Simulation summary

| compound | symmetry | case | method | remark | electron affinity [eV] | lab value |
|---|---|---|---|---|---|---|
| monoclinic Ag₃KSe₂ (100) | C2/m, No. 12 | 7.5 Å film | DFT (PBE) | - | 3.62 | - |
| trigonal Cd₃S₂Se (112̄0) | P3m1, No. 156 | 8.5 Å film | PBE+D3(BJ) | - | 4.38 | - |
| tetragonal LaBC (100) | I4mm, No. 107 | 9.9 Å film | DFT (PBEsol) | - | 1.90 | - |
| monoclinic Ge₄SSeTe₂ | P2₁/m, No. 11 | two-dimensional (2D) nanosheet, 1 layer | DFT-LDA | - | 3.95 | - |
| orthorhombic Al₂GaSb₃ (010) | Imm2, No. 44 | 6.5 Å film | HSE06 hybrid DFT | - | 4.79 | - |
| WMoS4 | - | neutral W-on-Mo antisite in a sheet, 36-atom cell | r2SCAN meta-GGA | - | 4.25 | - |
| trigonal HfSSe | P3m1, No. 156 | two-dimensional (2D) nanosheet, 2 layers | DFT-LDA | doubtful | 5.51 | - |
| orthorhombic Hg₂GeO₄ | Fddd, No. 70 | two-dimensional (2D) nanosheet, 1 layer | HSE06@PBE | - | 4.07 | - |
| tetragonal zinc oxide (ZnO) | P4₂/mnm, No. 136 | (100) surface plane, 11.0 Å film | DFT (PBEsol) | - | 4.76 | ZnO (P63mc): electron affinity = 4.2 eV (approximate value) |
| rhombohedral GeCrTe₃ | R3̄, No. 148 | two-dimensional (2D) nanosheet, 1 layer | LDA+U | - | 4.71 | - |
| trigonal potassium aluminum molybdate (KAlMo₂O₈) | P3̄m1, No. 164 | (101̄0) surface plane, 4.9 Å film | HSE06@PBE | - | 5.45 | - |
| tetragonal CdMgS₂ (110) | P4/mmm, No. 123 | 15.9 Å film | DFT (PBEsol) | - | 4.63 | - |
| rhombohedral In₅PAs₄ (112̄0) | R3m, No. 160 | 6.4 Å film | r2SCAN meta-GGA | - | 4.42 | - |
| In5PAs2Sb2 | R3m | (11-20) surface, 4.5 Å film | DFT-LDA | - | 3.92 | - |
| Pb5Se4Te | C2/m | (100) surface, 12.6 Å film | r2SCAN meta-GGA | - | 3.84 | - |
| BiSbSeTe₂ | - | two-dimensional (2D) nanosheet | LAK | - | 4.01 | - |
| rhombohedral TiCs₂Cl₃Br₃ (112̄0) | R3m, No. 160 | 7.4 Å film | r2SCAN+rVV10 | - | 4.64 | - |
| alpha-tin monoxide | - | two-dimensional (2D) nanosheet, 2 layers | optB88-vdW | - | 3.26 | SnO (P4/nmm): electron affinity = 3.8 eV (printed film about 4 nm thick, UPS) |
| monoclinic SnGeTe₂ (010) | Cm, No. 8 | 6.4 Å film | HSE03 | - | 4.16 | - |
| orthorhombic boron nitride (BN) | Fmm2, No. 42 | two-dimensional (2D) nanosheet, 4 layers | DFT-LDA | - | 2.47 | BN (cubic, F-43m): electron affinity = -0.3 eV |
| tetradymite-type Sb₂SeTe₂ | R3̄m, No. 166 | two-dimensional (2D) nanosheet, 1 layer | HSE06+D3(BJ) | - | 4.14 | - |
| rhombohedral GeBi₂Te₄ | R3̄m, No. 166 | two-dimensional (2D) nanosheet, 1 layer | DFT-LDA | - | 4.47 | - |
| InGaAlP3 | P3m1 | (11-20) surface, 5.9 Å film | HSE03 | - | 4.79 | - |
| MoPBr | P63mc | sheet, 1 layer | HSE03 | doubtful: the step to a band edge, which was taken from another method's bands, may not hold here | 5.77 | - |
| rhombohedral zinc silicon nitride (ZnSiN₂) | R3̄m, No. 166 | (112̄0) surface plane, 5.6 Å film | RPBE | - | 3.50 | - |
| Ga₂SeS | - | neutral Se-on-S antisite defect (Se_S) in a sheet, 48-atom cell | AM05 | - | 3.49 | - |
| trigonal In₂SeS | P3m1, No. 156 | two-dimensional (2D) nanosheet, 2 layers | HSE06@PBE | - | 4.32 | - |
| ZnGa2S4 | I-42m | (101) surface, 4.6 Å film | DFT (PBEsol) | - | 4.20 | - |
| rhombohedral SnPbSTe (112̄0) | R3m, No. 160 | 4.3 Å film | DFT-LDA | - | 3.82 | - |
| orthorhombic GeSnO₄ (100) | Cmmm, No. 65 | 9.8 Å film | HSE06@PBE | - | 7.17 | - |
| wurtzite indium nitride (112̄0) | P6₃mc, No. 186 | 3.5 Å film | PW91 | - | 4.43 | InN (P63mc): electron affinity = 5.7 eV |
| Sb2S3 | R-3m | sheet, 3 layers | PBE+D3(BJ) | - | 5.13 | - |